First-principles data

[GGA-PBEsol] Ti2Pt3Zn2 [R-3m], (0001) surface, 19.9 Å film: calculated band gap = 0.00 eV
[HISS+SOC] BiInO₃ [R3c]: calculated smallest direct gap = 4.719 eV
[HSE06] AlSb₄SnZr₁₀ [C2], neutral interstitial Sb, vs. pure elements, 32 atoms/cell (remark: doubtful: it includes the strain energy of another functional's geometry): formation energy = 2.94 eV
[GGA-PBEsol] YSc2S3 [P-3m1], (11-20) surface, 3.7 Å film: density of states within about 0.2 eV of the Fermi level = 1.084 states/eV per atom
[r²SCAN] AgAuMg₂ [P4/mmm], neutral N at an interstitial site, cell size N_atoms = 32: density of states within about 0.4 eV of the Fermi level = 0.278 states/eV per atom
[r²SCAN] AlIn₂Zr₃ [P4/mmm], neutral H at an interstitial site, vs. pure elements, 24 atoms/cell: formation energy = -0.08 eV
[rVV10] 4H-GaSe, Pb replacing Ga (site 2 of 4), 1-in-24 replacement: calculated gap between filled and empty levels = 0.000 eV
[GGA-PBEsol] N₃WY [C2/m]: volume = 14.1 Å³ per atom